C1 Fe2 Ge2 Ho2 in C2/m, element: H by r2SCAN (remark: 4f levels left out) → average binding energy per H atom in the voids -0.19 eV, volume increase of the H-filled structure relative to the unfilled host 2.0 %, moles of H atoms taken up per mole of host formula units 2, energy above competing phases after full H insertion 124 meV per atom
cubic CoSe$_2$, element: H by r2SCAN → average binding energy per H atom in the voids -0.32 eV, volume increase of the H-filled structure relative to the unfilled host 25.2 %